Calculations on the (0001) surface of TaBSe [R-3m] with r²SCAN+rVV10 yield a work function of 4.94 eV.
Calculations on a (10-10)-oriented surface of Pd₄Zr₃ [R-3] with DFT-r2SCAN yield a work function of 3.75 eV.
With DFT-PBEsol, we obtain for a (011)-oriented surface of orthorhombic Cu₃Ge a work function of 4.58 eV. Experimentally, Cu3Ge (ε1, orthorhombic, Pmmn) has a work function of 4.47 eV (film, epitaxial on c-plane sapphire, average, calibrated against HOPG, KPFM).
Calculations on a (100)-oriented surface of CoIr₈ [I4/mmm] with DFT-r2SCAN yield a work function of 4.97 eV.
With DFT-r2SCAN, we obtain for a (111)-oriented surface of GeSiV₆ [Pm-3] a work function of 3.96 eV.
Calculations on a (113)-oriented surface of Al₂Mg₆Sr [P4/mmm] with r²SCAN+rVV10 yield a work function of 3.64 eV.
Calculations on a (001)-oriented surface of Ge₂Mg₂Ni [C2/m] (spin-restricted) with DFT-r2SCAN yield a work function of 4.27 eV.
Calculations on the (113) surface of TaNb2Pd [Cmmm] with DFT-r2SCAN yield a work function of 4.32 eV.
Calculations on a (311)-oriented surface of AuOsSc₂ [Fm-3m] with r²SCAN+rVV10 yield a work function of 3.57 eV.
With DFT-r2SCAN, we obtain for a (111)-oriented surface of BGeTa₄ [P4/mcc] a work function of 3.85 eV.
With DFT-r2SCAN, we obtain for the (100) surface of W5Si3 [I4/mcm] a work function of 4.30 eV.
With r²SCAN+rVV10, we obtain for a (112)-oriented surface of BaSbTl₂ [P4/mmm] a work function of 3.09 eV.
Calculations on the (11-23) surface of Mn3Fe2 [R-3m] with DFT-r2SCAN yield a work function of 3.73 eV.
With r²SCAN+rVV10, we obtain for a (0001)-oriented surface of HfSe [P-6m2] a work function of 4.95 eV.
Calculations on a (112)-oriented surface of Pd₂Si₂U [I4/mmm] with DFT-r2SCAN yield a work function of 4.09 eV.
Calculations on a (321)-oriented surface of DyTl [Pm-3m] with DFT-r2SCAN yield a work function of 3.50 eV.
Calculations on a (10-10)-oriented surface of BaCu₂Pd₃ [P6/mmm] with r²SCAN+rVV10 yield a work function of 2.58 eV.
Calculations on the (130) surface of Zr3ZnN [Cmcm] with r²SCAN+rVV10 yield a work function of 3.80 eV.
With DFT-PBEsol, we obtain for the (10-12) surface of Ti3GeN2 [P63/mmc] a work function of 3.53 eV.
Calculations on a (331)-oriented surface of HfIr₂Mg [Fm-3m] with DFT-r2SCAN yield a work function of 4.15 eV.
Calculations on the (02-21) surface of Tb2FeCo3 [R-3m] with DFT-r2SCAN yield a work function of 3.18 eV.
Calculations on a (110)-oriented surface of Hf₃Si [P4₂/n] with r²SCAN+rVV10 yield a work function of 3.56 eV.
Calculations on the (310) surface of V5C2 [C2/c] with DFT-r2SCAN yield a work function of 4.02 eV.
Calculations on the (010) surface of NiOsO4 [Cmmm] with DFT-r2SCAN yield a work function of 6.01 eV.